First-principles data

crystal; symmetry; case; method; remark; CBM depth below vacuum [eV]
holmium oxysulfide(10-10) surface; No. 164; top layer half a layer of S, then HoO, from the bulk band edges; HSE06 hybrid DFT; 4f levels left out; 2.56